DFT results

| compound | space group | system | functional | remark | result |
|---|---|---|---|---|---|
| β-Si3N4 | P63/m | H on N's site, 2c (on the threefold axis) N site, neutral, H relaxed off the site, 1e20 defects/cm³, averaged over directions | PBEsol (partly with r²SCAN force constants) + T-matrix and Boltzmann transport | the same calculation in r2SCAN missed its lab check; this method makes the pure crystal's conductivity far too high; rough, as an atom is too loosely held to be harmonic | lattice thermal conductivity κ_L at 200 K 80.6 W/m·K; lattice thermal conductivity κ_L at 400 K 51.7 W/m·K; lattice thermal conductivity κ_L at 600 K 38.3 W/m·K |
| CH₃CC(ads) on W(110) | - | - | optB88-vdW//rev-vdW-DF2 | the same calculation in rev-vdW-DF2 missed its lab check | formation energy relative to CH₄(g) and H₂(g) 1.23 eV |
| bilayer of PtSSe (S-Pt-Se from the bottom) on H-MoTe2 midway between AbA BaC and AbA CbA stacking | - | sites lettered from the bottom, anions in capitals, strained to a common lattice | HSE06-D3(BJ) on r²SCAN+rVV10 geometries | not checked against measurements | potential step (top vacuum minus bottom vacuum) 551.7 mV |
| Ga(NMe2)3 adsorbed on bare β-Ga2O3(010) | - | coverage 0.73 per nm², intact | r²SCAN+rVV10 | the surface is metastable, as it has a lower form; at best metastable, as a reacted form is lower in r2SCAN+rVV10 | E_def,surf 1.11 eV; adsorbate strain energy (distortion/interaction analysis) 1.95 eV; interaction energy (E_int) of the distorted fragments, adsorbate and surface -8.13 eV; non-local dispersion part of the adsorption energy -0.82 eV |
| TiN (100), bare | - | HfCl4 adsorbed on a full inhibitor layer of trimethoxy(propyl)silane (bound by Si(nPr)(OMe)3 → SiC5H13O2* + CH3O*; 1.7 per nm²), 1.78 nm² cell, gas at 10 Pa | transition-state theory on rev-vdW-DF2//r²SCAN+rVV10 | not checked against measurements; its electronic state is in doubt; with estimated vibrations | log10 of the equilibrium fractional coverage by the intact molecule at 250 °C, ignoring reactions -8.9 |
| the gas-phase oxidative addition NiCl2 + SiH4 → NiH(SiH3)Cl2 | - | - | PW6B95-D3(BJ)//ωB97X-D3(BJ) | the same calculation in ωB97M-V missed its lab check on transition metals' reaction enthalpies; spin-contaminated; a species has a lower, rearranged form; a species is a high-lying singlet, not what would really form | Δ_rH(298 K) 162.4 kJ mol⁻¹ |
| a-Al₂O₃ with an OH site density of 7.2 sites/nm² | - | reaction O-H* + AlMe2(OiPr) → O-AlMe(OiPr)* + CH4 (AlMe2(OiPr) = isopropoxodimethylaluminium) at a full inhibitor layer of acetylacetone (enol) (bound by Hacac + OH* → C5H7O2* + H2O; 3.6 per nm²), less one molecule per cell,, 1.11 nm² cell, gas at 10 Pa | transition-state theory on r²SCAN+rVV10 | not checked against measurements; one patch of a glass that a learned potential made; the slab has a lower form; with estimated vibrations | log10 of the first-order pre-exponential factor for reaction of the adsorbed species in s⁻¹ at 250 °C 13.9; log10 of the first-order rate constant for reaction of the adsorbed species, in s⁻¹, at 250 °C 5.0 |
| amorphous InGaZnO4 with 6.9 OH per nm² | - | reaction O-InMe(dmp)* + H2O → O-In(OH)(dmp)* + CH4 (co-reactant's ligand exchange; following O-H* + InMe2(dmp) → O-InMe(dmp)* + CH4; the grafted In is bonded to two O of the surface; dmp = 3-dimethylaminopropyl), 1.16 nm² cell | r²SCAN+rVV10 | not checked against measurements; one patch of a glass that a learned potential made | E(pre-reaction complex) − E(surface) − E(gas-phase reactant) -0.95 eV; overall reaction energy ΔE (isolated reactants → isolated products) -0.72 eV; energy of the separated products relative to the separated reactants for the best site identified -1.31 eV; ΔE_rxn from separated reactants to products still adsorbed on the surface -0.89 eV; E_des of the gas-phase product 0.17 eV |
| gaseous WCl5(NEtMe)⁻ | - | doublet, anion of: pentachloro(ethylmethylamido)tungsten | ωB97X-D3(BJ) | - | highest Hirshfeld spin population among the chlorine atoms 0.06; Hirshfeld spin population on the NEtMe ligand -0.01 |
| gaseous TaF(NH2)⁺ | - | triplet, cation of: amidofluorotantalum | ωB97M-V//ωB97X-D3(BJ) | the singlet is spin-contaminated, so the true gap is probably about twice this; a ground state's spin is unsure | S–T gap E_singlet − E_triplet (without ZPVE) 0.07 eV |
| OSG network (SiCOH) of composition Si₂₂C₂₂O₃₃H₆₆ with as many CH3 groups as silicon atoms | - | reaction Si-O + NH3 → Si-NH2 + H-O of one molecule with one Si-O bond, at one 1.62 Å bond picked as typical, with the attacked Si bonded to 3 O and 1 C, and the leaving O to 2 Si at an angle of 150° to the bond | r²SCAN on r²SCAN+rVV10 geometries | barely checked against measurements; the glass is a bond-switching model; probably about 0.2 eV too low, to judge by coupled cluster on molecules | TS energy (relative to the isolated molecule and bare glass) 1.68 eV; activation energy E_a from the lowest-energy pre-reaction state at the bond 1.68 eV |
| H₂O* + Cl* -> HCl* + OH* on Ni (111) | - | - | harmonic transition-state theory on RPBE//rev-vdW-DF2 | - | log10 k_fwd (s⁻¹ per site, unit coverages) at 200 °C 0.9; log10 k_fwd (s⁻¹ per site, unit coverages) at 300 °C 3.0; log10 k_fwd (s⁻¹ per site, unit coverages) at 400 °C 4.5; log10(k_rev/s⁻¹) at 300 °C, per site at unit coverages 12.4 |
| OH-functionalized amorphous SiO₂ at 4.1 OH/nm² | - | etch step (*O)3SiF + H2O(g) + H2O(g) → (*O)2SiF(OH) + *OH + H2O(g) (H2O breaking the Si-O back bond, with a second H2O as the proton's relay), at the Si that starts bonded to F at 1.58, O at 1.60, O at 1.61 and O at 1.63 Å, whose 1.61 Å bond breaks, 1.45 nm² cell | HSE06-D3(BJ)//r²SCAN+rVV10 with a CCSD(T) cluster correction | not checked against measurements; one patch of a glass that a learned potential made; one site of one small amorphous model; other bonds change too; the reference surface relaxed to a lower form; the surface is metastable, as it has a lower form | overall reaction energy (isolated reactants to isolated products) -1.28 eV; E(adsorbed products) − E(separated reactants) -1.74 eV; desorption energy E_des of the volatile product 0.46 eV |
| the aqueous reaction H2O + Si(OH)2(CH2Cl)(OSiH3) → SiH3(OH) + Si(OH)3(CH2Cl) | - | undissociated molecules at 1 mol/L in pure water, no explicit solvent | ωB97M-V/SMD//B3LYP-D4 | checked against only a few measurements | Gibbs free energy change for the reaction at 25 °C 7.2 kJ mol⁻¹; electronic reaction energy 21.0 kJ mol⁻¹ |
| cleavage of hydrogen from surface-bound CH₂OH, with CHOH and H both staying adsorbed, on Al₃Ti(110) terminated by aluminum | - | - | r²SCAN+rVV10//rev-vdW-DF2 | the same calculation in rev-vdW-DF2 missed its lab check | E_TS − E_IS, with the adsorbed reactant as initial state 1.08 eV |
| SiO adsorbate on IrSi(011) with Si termination, indexed with axes b < a < c | - | - | rev-vdW-DF2 | - | shortest interfacial O–Si bond, adsorbate O to surface Si 1.71 Å; shortest interfacial Si–Ir bond, adsorbate Si to surface Ir 2.37 Å; nearest-neighbour distance from adsorbate Si to surface Si 2.62 Å; adsorbate O–Si bond length 1.69 Å |